First-principles data

transition-state theory with Eckart tunneling on PW6B95-D3(BJ)//ωB97X-D3(BJ) predicts that MoO2F2 + CH3OH → MoO2(CH3O)F + HF (gas-phase protonolysis) (remark: the same calculation in ωB97M-V missed its lab check on rates) has a base-10 logarithm of the limiting high-pressure rate constant k∞ in cm³ molecule⁻¹ s⁻¹ at 100 °C of -16.2, a base-10 logarithm of the limiting high-pressure rate constant k∞ in cm³ molecule⁻¹ s⁻¹ at 200 °C of -15.8, a base-10 logarithm of the limiting high-pressure rate constant k∞ in cm³ molecule⁻¹ s⁻¹ at 300 °C of -15.5 and a base-10 logarithm of the limiting high-pressure rate constant k∞ in cm³ molecule⁻¹ s⁻¹ at 400 °C of -15.3.